DFT results

Compound	Space group	System	Method	Remark	Result	observed
C₂SiZr₃	P6₃/mmc, hexagonal	-	hybrid DFT (HSE06)	without LO-TO splitting	highest phonon wavenumber at q = 0 (without LO–TO splitting) 624 1/cm	-
TiNb2Mn3	P4/mmm	-	PBEsol+SOC	-	N(E) within ~0.2 eV of EF 0.712 states/eV per atom; maximum site-projected spin moment 0.202 Bohr magnetons; maximum absolute site-resolved orbital moment m_orb 0.005 Bohr magnetons	-
Cl₃InK	R3, rhombohedral	-	DFT-PBEsol	-	bulk modulus K 19 GPa	-
ordered Cd₀.₅Zn₀.₅Te	P4̄m2, tetragonal	-	DFT-PBEsol	-	mean atomic volume 30.9 Å^3/atom	-
PS₃Sn	R3̄, rhombohedral	-	r2SCAN+rVV10	-	unit-cell parameter a 6.587 angstrom; lattice parameter c 19.22 angstrom; crystallographic density Dx 3.392 g cm⁻³; mean nearest-neighbour distance 2.208 angstrom; average bond length from P to its 4 closest atoms 2.078 angstrom	PS3Sn (monoclinic, second modification): density 3.57 g/cm³ (X-ray density)
MgO₈P₂Sn	C2/m, monoclinic	-	DFT-PBEsol	-	effective mass of electrons 0.55 m₀	-
Rb2MgSiSe4	I-42m	-	DFT-PBEsol	-	lowest zone-center optical phonon frequency (negative if imaginary) 55.96 1/cm; mean electronic dielectric constant ε∞ 4.839; orientationally averaged refractive index in the long-wavelength limit 2.200; birefringence Δn (ne − no) 0.140	-
IrMgRuTi	F4̄3m, cubic	biaxially strained by +1% in the (111) plane	DFT (LDA)	-	calculated Eg 0.00 eV	-
Al₃MnRh₂	P4/mmm, tetragonal	(110) plane strained biaxially by +3%, remaining dimensions unchanged	TPSS	-	net magnetic moment μ 0.42 μB per atom	-
C₃CrSiTi	P3m1, trigonal	-	MACE-MPA-0 (machine-learned potential)	-	bulk modulus K 147 GPa	-
WRuCu2	Amm2	-	PET-OMat-S (machine-learned potential)	-	bulk modulus K 218 GPa	-
BaCaMgZn	F4̄3m, cubic	-	r2SCAN+rVV10	-	mean atomic volume 32.2 Å^3/atom	-
BrK₂N₃	P4/mbm, tetragonal	-	DFT-PBEsol	-	effective mass of electrons 0.70 m₀	-
L12 Pd₃Ti	-	(001) plane strained biaxially by +2%, remaining dimensions unchanged	MEAM (force field)	without LO-TO splitting	highest phonon wavenumber at q = 0 (without LO–TO splitting) 241 1/cm	-
ClCsO₃	R3m, rhombohedral	cell parameters taken from CsO₃Br	DFT (LDA)	-	calculated minimum vertical band gap 4.656 eV	-
MgCdZn2Te3S	Cm	-	optPBE-vdW	-	reciprocal of the direction-averaged inverse hole effective mass 0.225 m₀; ΔH_mix relative to MgCdZn₂S₄ (Cm) and MgCdZn₂Te₄ (Cm) 40.85 meV/atom	-